Calculated properties

compound & space group & method & ρλ product along the least favorable axis [×10⁻¹⁶ Ω m²] \\
\hline
LaPd$_{2}$In$_{3}$ & P6/mmm & r2SCAN meta-GGA & 15.5 \\